Simulation summary

With DD-PBE0 on HSE06 geometries, we obtain for a substitutional Cd dopant in diamond cubic Si [Fd-3m] (q = -1, S = 1/2, approximate Cs symmetry) (remark: sensitive to the k-mesh) a total spin population on the Cd atoms of 0.11 electrons and a total spin population on the Si atoms of 0.89 electrons.